Computed values

MgNiW2O8 (space group P1) by r²SCAN+U -> RMS atomic displacement (Mg, a axis, 298 K) 0.074 Å, rms displacement of Mg along the b axis at 298 K 0.071 Å, r.m.s. amplitude of thermal vibration of Mg along the c-axis at T = 298 K 0.087 Å, RMS atomic displacement (Ni, a axis, 298 K) 0.070 Å, rms displacement of Ni along the b axis at 298 K 0.066 Å, r.m.s. amplitude of thermal vibration of Ni along the c-axis at T = 298 K 0.074 Å